hybrid DFT (HSE06) run on orthorhombic ordered CdS0.25Se0.25Te0.5 [Amm2] finished: theoretical widest gap near the Fermi level = 1.303 eV, theoretical gap between filled and empty levels = 1.303 eV